Compound  System  Functional  Remark  Isotropic ¹¹⁵In hyperfine coupling a [MHz]  Axial ¹¹⁵In hyperfine coupling b (A∥ = a + 2b) [MHz]
cubic In2O3  magnesium-for-indium substitution, charge 0, spin 1/2, on the In site with 6 O at a mean 2.19 Å, about C2 symmetry, nucleus: In with 6 O at 2.12 to 2.24 Å, 4.99 Å from the atom with the most spin, mean of 2 alike  r2SCAN on HSE06 geometries  a lower, rearranged state exists; the isotropic part lacks core polarization  -13.9  0.57